| Crystal | Space group | System | Theory | Remark | Result |
|---|---|---|---|---|---|
| Nb4V2Si5 | Ibam | r2SCAN structure, axes c < a < b | r²SCAN+SOC | - | ballistic conductance per area (across the (111) plane) 0.406 ×10¹⁵ S/m² |
| polar orthorhombic (Pca21) HfO2 with Sr on 6.25% of the cation sites and compensating vacancies on 3.12% of the O sites | - | (111) film at 0% biaxial strain, one quasi-random Hf30Sr2O62 cell, single domain, axis 1 the long one and 3 along the polarization as counted from fluorite | r²SCAN+rVV10 | not checked against measurements | piezoelectric constant e33 -1.39 C/m²; piezoelectric constant e31 -1.33 C/m²; piezoelectric constant e32 -1.65 C/m²; piezoelectric constant e15 -0.28 C/m²; piezoelectric constant e24 0.47 C/m² |
| amorphous Si3N4, surface groups: 4.3 NH2/nm² + 4.3 NH/nm² | - | reaction N-H* + Hf(NO3)4 → N-Hf(NO3)3* + HNO3 at a full inhibitor layer of acetylacetone (enol) (bound by Hacac + NH2* → C5H7O2* + NH3; 3.4 per nm²), less one molecule per cell,, 1.16 nm² cell, gas at 10 Pa | transition-state theory on optB88-vdW//r²SCAN+rVV10 | not checked against measurements; from a constrained structure, not a true saddle; its edge-sharing tetrahedra may be unusually reactive; one patch of a glass that a learned potential made; the slab has a lower form; the true top may be higher; with estimated vibrations | log10 of the net rate per site in s⁻¹, ignoring competing reactions (150 °C) -19.2; log10 of the net rate per site in s⁻¹, ignoring competing reactions (250 °C) -13.2; log10 of the net rate per site in s⁻¹, ignoring competing reactions (350 °C) -11.3 |
| paired Sc_Al and V_N at the 180° DW on (11-20) in wz-AlN | - | the armchair inversion boundary, charge +1, defect at (0.333, 0.667, 0) and (0.333, 0.667, -0.5) of the non-polar parent's cell, one defect per 107 Å² of wall, wall moving held flat | r²SCAN on r²SCAN+rVV10 geometries | not checked against measurements; uncorrected for its images' field, which can attract the wall | barrier for the wall to step through the defect (easier direction) 1.672 eV; barrier for the wall to step through the defect (harder direction) 1.697 eV; highest overall climb for the wall to pass the defect (easier direction) 2.211 eV; highest overall climb for the wall to pass the defect (harder direction) 2.457 eV |
| amorphous SiO2 with 4.1 OH per 100 Å² of surface | - | reaction Ru(tmm)(CO)3 → Ru(tmm)(CO)2* + CO (Ru(tmm)(CO)3 = tricarbonyl(trimethylenemethane)ruthenium) at a full inhibitor layer of methanesulfonic acid (bound by MeSO3H + OH* → CH3SO3* + H2O; 3.4 per nm²), 1.45 nm² cell, gas at 10 Pa | transition-state theory on HSE06-D3(BJ)//r²SCAN+rVV10 | not checked against measurements; from a constrained structure, not a true saddle; one patch of a glass that a learned potential made; the constraint may raise the top; the slab has a lower form; with estimated vibrations | log10 of the rate constant of the reaction from the adsorbed state in s⁻¹ (250 °C) -19.8 |
| initially bare Al(111), after adsorbing 1.2 Br per nm² | - | reaction Br(g) → Br(surface), 0.83 nm² cell | rev-vdW-DF2//r²SCAN+rVV10 | r2SCAN+rVV10 missed its lab check | mean reaction energy (from zero up to this coverage) -3.05 eV |
| wurtzite AlN with 8.33% In on the cation sublattice | - | stress-free, one quasi-random Al44In4N48 cell, uniform polarization reversal through the layered hexagonal structure | r2SCAN | not checked against measurements | switching barrier 276.1 meV per formula unit; energy of the reversed state relative to the start, with the dopants left in place 0.1 meV per formula unit; spontaneous polarization (half the charge switched along c) 132.3 μC/cm² |
| gas-phase reaction Hf(NMe2)3(OEt) → Hf(NMe2)2(OEt) + NMe2 | - | - | ωB97M-V//PBE0-D3(BJ) | not checked against measurements | bond dissociation enthalpy at 298 K 390.0 kJ/mol; Gibbs energy of reaction at 298 K and 1 bar 336 kJ/mol; Gibbs energy of reaction at 500 K and 1 bar 297 kJ/mol; Gibbs energy of reaction at 700 K and 1 bar 260 kJ/mol |
| pristine MgO(100) | - | recoil ejection of O from the surface, kick along the outward normal to the O atom, which has 5 O-Mg bonds to the surface and is outermost, 1.41 nm² cell at 0 K | RPBE on r²SCAN geometries | not checked against measurements | frozen-atom removal energy (to take neutral O far away with every atom frozen) 8.68 eV |
| the aqueous cleavage of the Si-O bond of Si(OSiH3)3-OH (a cluster model of SiO2) by H3PO4 | - | 3 further explicit waters, etchant at 1 mol/L, associative path | ωB97M-V/C-PCM//B3LYP-D4 | this method missed its lab check | Gibbs energy of the product complex relative to the separated reactants (25 °C) 11.9 kJ/mol |
| amorphous In-Ga oxide (In:Ga = 3:1) | - | In atom (bonded to 5 O; to 6 O without the defect; 2.48 Å from the defect) at an O vacancy (charge +2; the missing O was bonded to 3 In and 1 Ga; nearest metals Ga at 1.9 Å, In at 2.3 Å, In at 2.5 Å, In at 2.5 Å and In at 3.4 Å) | HSE06 on r²SCAN geometries | such values missed their lab check, which had only other elements; a learned potential made the glass; includes a lasting rearrangement of the glass | quadrupole coupling C_Q of ¹¹⁵In -149 MHz |
| low-density a-InGaZnO4 model with ρ = 5.24 g·cm⁻³ | - | O atom (bonded to 1 In and 2 Zn; to 1 In, 2 Ga and 1 Zn without the defect; 2.73 Å from the defect) at an O vacancy (charge 0; the missing O was bonded to 2 In and 2 Zn; nearest metals In at 1.8 Å, In at 2.2 Å, Zn at 2.5 Å and Zn at 2.6 Å) | r2SCAN | not checked against measurements; a learned potential made the glass; with the core hole its sign may differ | initial-state O 1s binding-energy shift (relative to its element's mean in the defect-free film) -0.28 eV; initial-state O 1s binding-energy shift (relative to the same atom without the defect) -0.25 eV |
| N adatom on Cl-terminated Si(100)(2×1), both atoms of each dimer bearing one Cl | - | coverage 0.85 per nm² | r²SCAN+rVV10 | not checked against measurements; the gap nearly closes, so it's sensitive to the cell and method; a bond of the surface opens | adsorption energy (negative if bound) -4.79 eV; adsorption energy (against half a free N2 molecule) 0.00 eV |
| adsorbate-free Pt (111) facet | - | Mo atom (in Cl2MoO; bonded to O and 2 Cl, and to 3 Pt of the surface) of the adsorbed product of the step MoO2Cl2 → MoOCl2* + O*, coverage 0.94 per nm² | r²SCAN+rVV10 | the program warned about the relaxation's electronic state; the product may have lower forms | bond length Mo-O 1.66 Å; bond length Mo-Cl 2.28 Å; shortest bond length Mo-Pt (to the surface) 2.58 Å; longest bond length Mo-Pt (to the surface) 3.00 Å; height above the adsorbate-free surface's top heavy atom 2.3 Å |
| cleavage by aqueous HCl of the Ti–N bond in a Ti(OH)3-NH2 cluster modeling the oxidized surface of titanium nitride | - | 3 further explicit waters, etchant at 1 mol/L, its parts already together, a path on which the metal first binds the new group | ωB97M-V/C-PCM//B3LYP-D4 | this method missed its lab check; a lower path may exist; the metal has fewer neighbors than in many solids, so may react far more easily than its film; the metal may hold too few waters; ωB97M-V's barriers on metals are below measured ones | Gibbs energy barrier at 25 °C (largest rise from the reactants or any minimum reached first) 113.2 kJ/mol; log10 of the Eyring rate per bond in s⁻¹ (25 °C, 1 mol/L of preassociated etchant) -7.0 |
| the reaction HF* + O* → OH* + F* on Ru(0001) | - | - | harmonic transition-state theory on optB88-vdW//rev-vdW-DF2 | the same calculation in rev-vdW-DF2 missed its lab check on barriers | log10 of the forward rate constant in s⁻¹ (200 °C, per site at unit coverages) 10.9; log10 of the forward rate constant in s⁻¹ (300 °C, per site at unit coverages) 10.9; log10 of the forward rate constant in s⁻¹ (400 °C, per site at unit coverages) 11.0; log10 of the backward rate constant in s⁻¹ (300 °C, per site at unit coverages) 11.2 |